With WC, we obtain for a sheet of SnSTe (P3m1) (2 layers) a density of states within about 0.2 eV of the Fermi level of 0.347 states/eV per atom.

With PET-OMat-S (machine-learned potential), we obtain for HfMoN$_2$ (hafnium molybdenum nitride) (P$\bar{6}$m2) an elastic constant C44 of 72.72 GPa, a Poisson's ratio (Hill average) of 0.365, a longitudinal speed of sound in a polycrystal of 5.923 km/s, a transverse speed of sound in a polycrystal of 2.730 km/s and an elastic Debye temperature of 393.3 K.

With MACE-MPA-0 (machine-learned potential), we obtain for the Mg-Tm compound Mg$_3$Tm (Pm$\bar{3}$m) a volume of 24.9 Å³ per atom.

With GGA-PBE, we obtain for the (111) surface plane of Mo-Ir compound MoIr$_3$ (Pm$\bar{3}$m) (8.9 Å film) a work function of 5.42 eV.